DFT results

Q: What does DD-r²SCAN give for Zr on Si's site in α-quartz SiO2 (P3221) (net spin 0 μB at charge 0 and 1 μB at charge -1) (remark: the same atoms are lower as another defect)?
A: The transition level above valence band (0/-1) is 9.20 eV and the transition level below conduction band (0/-1) is 1.38 eV.

Q: What does HSE06 on r²SCAN geometries give for an O atom (bonded to 1 In and 3 Zn; 3.28 Å from the defect) at an O vacancy (charge +2; the missing O was bonded to 1 In, 1 Ga and 2 Zn; nearest metals In at 2.2 Å, Ga at 2.4 Å, Zn at 2.4 Å, Zn at 2.5 Å and In at 3.6 Å) in amorphous InGaZnO4 cooled from the melt at 270 K/ps (remark: such values missed their lab check; a learned potential made the glass; the sign means little, as η is near 1)?
A: The quadrupole coupling C_Q of ¹⁷O is 2.89 MHz.

Task: estimate the HSE06 (partly with r²SCAN force constants) + T-matrix and Boltzmann transport result for Cl on C's site in C (Fd-3m) (charge +1, no free-carrier scattering, 1e20 defects/cm³) (remark: the same calculation in r2SCAN missed its lab check on dopants that give free carriers; from a small supercell, whose images affect the defect strongly).
Answer: mean phonon-defect scattering rate from the mass change alone (4 THz) 0.17 ns⁻¹, mean phonon-defect scattering rate from the mass change alone (6 THz) 1.1 ns⁻¹, mean phonon-defect scattering rate from the mass change alone (8 THz) 4.6 ns⁻¹, mean phonon-defect scattering rate from the mass change alone (12 THz) 73 ns⁻¹, mean phonon-defect scattering rate from the mass change alone (16 THz) 140 ns⁻¹ and mean phonon-defect scattering rate from the mass change alone (24 THz) 67 ns⁻¹

Task: estimate the r²SCAN+rVV10 result for the reaction Si2H6(g) → Si2H5* + H* (dissociative adsorption) at the two atoms of one dimer (bare Ge and bare Ge) on clean Si(001)-(2×1) surface (surface cell area 2.36 nm²) (remark: not checked against measurements).
Answer: adsorption energy before reaction (negative if bound) -0.61 eV and reaction energy (from the separated reactants to the product) -1.92 eV

Q: What does GGA-PBEsol give for the band of the Ge-H stretch of GeH bonded to three Si (one mode per cell) at the reacting site before the step H* + H* → H2(g) (at neighbouring atoms of two dimers in one row (Si-H and Ge-H)) on Si(001)-2×1 without spectator adsorbates (2.4 nm² supercell) (remark: not checked against measurements)?
A: The infrared intensity (per cell, field normal to the surface) is 18 km/mol.

Q: What does r²SCAN+rVV10 give for V_O near the a-HfO2/1L-WSe2 interface (6.3 Å into the amorphous HfO2 from interface 1, total charge +1, reaction: H in the O vacancy → the vacancy + H on a nearby anion) (remark: one path at one site in one model; an end point may not be fully relaxed; may include a change elsewhere in the stack; more than one step, with one saddle converged; the path dips below its start; only H's modes are counted; not checked against measurements)?
A: The zero-point correction to the forward barrier (with hydrogen) is -0.045 eV, the zero-point correction to the forward barrier (with deuterium) is -0.032 eV, the zero-point correction to the reverse barrier (with hydrogen) is -0.179 eV, the zero-point correction to the reverse barrier (with deuterium) is -0.127 eV, the zero-point correction to the reaction energy (with hydrogen) is 0.135 eV and the zero-point correction to the reaction energy (with deuterium) is 0.095 eV.

Q: What does r²SCAN+rVV10 give for a free-standing Hf0.5Zr0.5O2 slab (parent phase: polar orthorhombic Pca21, orientation: (110), cation layers: 8) (c as the polar axis, Hf and Zr alternating plane by plane, each face of the 37 Å² slab cell carrying 3 × (NH instead of O)) (remark: not checked against measurements)?
A: The mean bond length in cation layer 1 (counted from the surface, mean of both faces) is 2.093 Å, the mean bond length in cation layer 2 (counted from the surface, mean of both faces) is 2.133 Å, the mean bond length in cation layer 3 (counted from the surface, mean of both faces) is 2.149 Å and the mean bond length in cation layer 4 (counted from the surface, mean of both faces) is 2.130 Å.

Task: estimate the r²SCAN+rVV10 result for F dopant at the coincidence-site-lattice interface between Ir(111) and two stacked graphene sheets (one solute atom per 0.83 nm², matched at 13:16 surface cells, rotated by 13.9°, graphene strained by -0.5% and -0.5%) (remark: not checked against measurements; an idealized interface, with no sites tried inside the graphene).
Answer: free-surface segregation energy from a substitutional site in bulk Ir (negative if bound) (solute on the graphene fracture surface) -2.50 eV

Q: What does RPBE//rev-vdW-DF2 give for the reaction 3 Rh(acac)(CO)2(g) + 8 SiH3Cl(g) → Rh3Si4(s) + 3 CH3CCH(g) + 4 SiCl2(g) + 3 CH2CO(g) + 6 CO(g) + 21/2 H2(g) + 3 H2O(g) (acac: acetylacetonate) (remark: this method missed its lab check, putting depositions too far uphill)?
A: The electronic reaction energy is 12.16 eV, the reaction free energy with each gas at 1 bar (200 °C) is -1.49 eV, the reaction free energy with each gas at 1 bar (300 °C) is -4.06 eV and the reaction free energy with each gas at 1 bar (400 °C) is -6.62 eV.

Task: estimate the r²SCAN result for wurtzite BeO with 50% Zn on the cation sublattice (fully relaxed, single Be24Zn24O48 SQS) (remark: not checked against measurements).
Answer: static permittivity perpendicular to c (at fixed strain) 8.68, static permittivity along c (at fixed strain) 9.41, optical permittivity perpendicular to c 3.52 and optical permittivity along c 3.60

Q: What does r²SCAN give for a pair made of a H interstitial defect and a substitutional C impurity at the O site (H_i–C_O) in monoclinic HfO2 (charge -1, at a 4-fold site of O, C1 symmetry, atom: the defect's C, with 1 H, 4 Hf and 3 O as neighbours)?
A: The single-atom (Einstein) wavenumber (stiffest axis, with all other atoms held) is 1019 cm-1, the single-atom (Einstein) wavenumber (middle axis, with all other atoms held) is 727 cm-1 and the single-atom (Einstein) wavenumber (softest axis, with all other atoms held) is 571 cm-1.

Task: estimate the HISS result for fluorine substituting for oxygen in amorphous indium gallium zinc oxide (In:Ga:Zn = 2:1:2) (mean of the values at the individual sites) (remark: a learned potential made the glass; not checked against measurements).
Answer: reaction energy of filling the O vacancy (negative if favourable) (from ½F2, charge +2 when empty and +1 when filled, Fermi level at the conduction band minimum) -5.08 eV

Task: estimate the CCSD(T)//ωB97X-D3(BJ) result for the reaction SeH(SH)(g) + e⁻ → Se(SH)⁺(g) + H⁻(g) + e⁻ (remark: not checked against measurements; a ground state's spin is unsure).
Answer: thermochemical threshold energy at 0 K 11.24 eV

Task: estimate the rev-vdW-DF2 result for SiH3N(CH3)2 on Si-terminated tetragonal MoSi2(112) at an initial Si adatom coverage of 16.9 × 10¹⁴ cm⁻² (1.24 nm² surface supercell) (remark: this method missed its lab check on clean surfaces; the surface itself rearranges; the layer has a lower arrangement that the search missed).
Answer: adsorption energy (negative if bound) -1.20 eV and change in adsorption energy from the clean surface (positive if weaker) 0.08 eV

Q: What does r²SCAN give for a substitutional Au impurity at the Si site (Au_Si) in hexagonal Ti5Si3 (P63/mcm, no. 193) (remark: not checked against measurements)?
A: The solution energy (against bulk Au and bulk Si) is 1.61 eV.

Task: estimate the rev-vdW-DF2 on r²SCAN+rVV10 geometries result for one Hf atom on free-standing monolayer h-BN with a four-atom hole (one N and its three neighbours) whose 6 rim atoms each carry one H (remark: the same calculation in r2SCAN+rVV10 missed its lab check).
Answer: energy relative to the free atom (at the transition state for passing through) 0.21 eV and energy relative to an adatom on the pristine sheet (at the transition state for passing through) 0.98 eV

Task: estimate the r²SCAN result for wurtzite AlN with 50% Cr on the cation sublattice (no applied stress, one quasirandom Al24Cr24N48 supercell, single-domain homogeneous reversal by way of the h-BN-type structure) (remark: not checked against measurements; an electronic state is unsure; a structure has almost no gap, so the k-mesh may be too coarse).
Answer: switching barrier 10.3 meV per formula unit and energy of the reversed state relative to the start, with the dopants left in place 0.0 meV per formula unit

Q: What does r²SCAN-D4//PBE0-D3(BJ) give for the gas-phase reaction Cu(hfac)2(AsH3) → Cu(hfac)2 + AsH3 (hfac: hexafluoroacetylacetonato) (remark: this method missed its lab check)?
A: The bond dissociation enthalpy at 298 K is 21.0 kJ/mol.

Q: What does PBEsol ΔSCF on HSE06 geometries give for an N atom (bonded to 3 Si at 1.69 to 1.76 Å; 1.6 Å into the amorphous Si3N4 from the interface at the N face (000-1) of Al0.25Ga0.75N) in a stack of Si3N4/Al0.25Ga0.75N (polar faces) (remark: atoms' shifts narrowly missed their lab check; one small model of the interface; includes this model's interface dipole)?
A: The core-level N 1s binding-energy shift (relative to the mean line inside the Al0.25Ga0.75N) is 0.19 eV, the initial-state part of the N 1s shift (relative to the mean line inside the Al0.25Ga0.75N) is -0.49 eV and the final-state (screening) part of the N 1s shift (relative to the mean line inside the Al0.25Ga0.75N) is 0.68 eV.

Q: What does rev-vdW-DF2 give for the bcc W(110) / one sheet of h-BN / bcc W(110) junction (listed from the bottom up, matched at 7:9:7 surface cells, strained by up to 1.6%, each crystal's close-packed rows turned from the last one's by 6° then 6°, taking the sheet's zigzag rows) (remark: the same calculation in r2SCAN missed its lab check; an idealized interface; a layer is distorted or partly rebuilt)?
A: The work of adhesion (between the h-BN and the upper W) is 1.28 J/m².

Q: What does a collision-limit estimate on PBE0-D3(BJ) give for the gas-phase reaction AsH2(tBu) → AsH(tBu) + H (remark: not checked against measurements)?
A: The log10 of an upper bound on the high-pressure rate constant in s⁻¹ (200 °C) is -16.1, the log10 of an upper bound on the high-pressure rate constant in s⁻¹ (300 °C) is -10.4 and the log10 of an upper bound on the high-pressure rate constant in s⁻¹ (400 °C) is -6.3.

Task: estimate the r²SCAN+rVV10 result for an inhibitor layer of acetic acid (bound by AcOH → C2H3O2* + H*) on bare C54-TiSi2(001) (1.57 nm² cell, 0.6 molecules per nm²) (remark: the slab has a lower form).
Answer: mean length of the C-Si bonds to the surface 1.96 Å, mean length of the O-Ti bonds to the surface 2.01 Å, mean length of the O-Si bonds to the surface 1.74 Å, mean Bader charge of a molecule's largest adsorbed fragment -2.12 e and change in the cell's dipole moment from the uninhibited surface (positive if its positive end points outward) 0.01 e Å

Task: estimate the HSE06-D3(BJ)//r²SCAN+rVV10 result for the etch step (*C)3SiH + F2(g) → (*C)2SiHF + *CF (F2 breaking the Si-C back bond) on 4H-SiC(0001), with one H on each top Si atom (0.98 nm² cell) (remark: not checked against measurements; a ligand bridges two atoms, which the equation doesn't show; on the hexagonally stacked one of this polytype's two terraces).
Answer: reaction energy (from the separated reactants to the product) -1.98 eV

Q: What does ωB97X-D3(BJ) give for the reactant complex for gas-phase abstraction from MoBr4 by SiH3 to give MoBr3 and SiH3Br (quartet state)?
A: The entropy at 298 K and 1 bar relative to the separated reactants is -151.7 J/(mol K), the Mo-Si distance (additional bond between the two reactants) is 2.72 Å, the Mo-Si Mayer bond order (additional bond between the two reactants) is 0.48, the total Hirshfeld charge on the first reactant's atoms is -0.03 e and the net spin population on the first reactant's atoms is 2.62.